| Formula | Symmetry | Case | Functional | Ionization potential [eV] | expt. |
|---|---|---|---|---|---|
| wurtzite InAs(10-10) | - | 11.2 Å thick film | PBE+D3(BJ) | 4.84 | InAs (F-43m): ionisation energy = 5.42 eV |
| GeSi<sub>2</sub>C<sub>2</sub>Sn(11-20) | P3m1, No. 156 | 7.0 Å thick film | PBE | 4.38 | - |
| Al2AsSb | R3m | (11-20) surface, 6.3 Å film | PBE | 5.06 | - |
| PbF2 | Fm-3m | (111) surface, 13.8 Å film | LDA | 7.09 | - |
| WPSb | Cmc21 | (010) surface, 6.0 Å film | LDA | 4.87 | - |
| Ga<sub>2</sub>NP(11-20) | P3m1, No. 156 | 7.1 Å thick film | LDA | 5.55 | - |
| K<sub>3</sub>P(0001) | P6<sub>3</sub>/mmc, No. 194 | 14.6 Å thick film | PBE0@PBE | 2.92 | - |
| Al<sub>2</sub>NP(11-20) | R3m, No. 160 | 3.4 Å thick film | PBEsol | 5.82 | - |